First-principles data

Task: estimate the PBEsol result for VWSi2 (Pmmm, #47).
Answer: density of states within about 0.2 eV of the Fermi level 0.671 states/eV per atom and mean Fermi velocity 5.112 10⁵ m/s

Q: What does LDA (VWN) give for PtSSe (P-6m2, #187)?
A: The density of states within about 0.2 eV of the Fermi level is 0.574 states/eV per atom.

Task: estimate the rev-vdW-DF2 result for GeBiGaTe4 (R3m, #160) (under biaxial strain of +2% in the (0001) plane, other dimensions fixed) (remark: doubtful).
Answer: density of states within about 0.2 eV of the Fermi level 0.261 states/eV per atom

Q: What does r2SCAN give for niccolite (nickel arsenide) (at a pressure of 5 GPa)?
A: The density of states within about 0.2 eV of the Fermi level is 0.496 states/eV per atom and the mean Fermi velocity is 5.880 10⁵ m/s.